Calculated properties

- amorphous InGaZnO4, Ga atom (bonded to 4 O; 3.24 Å from the defect) at interstitial H (charge +1; as a hydroxyl; nearest metals In at 2.3 Å, Ga at 2.4 Å, In at 2.5 Å, Ga at 2.6 Å and Ga at 2.9 Å): DFT (r2SCAN) (remark: not checked against measurements; a learned potential made the glass; without the cell's charged background, about 0.2 eV higher per unit of positive charge; with the core hole its sign may differ) initial-state Ga 1s binding-energy shift (relative to its element's mean in the defect-free film) -0.02 eV, initial-state Ga 1s binding-energy shift (relative to the same atom without the defect) 0.15 eV